formula & symmetry & functional & length of lattice vector a [angstrom] & unit cell dimension c [angstrom] \\
\hline
Y$_{2}$PtNi$_{3}$Si$_{4}$ & P-4m2, tetragonal & r2SCAN meta-GGA & 3.968 & 9.635 \\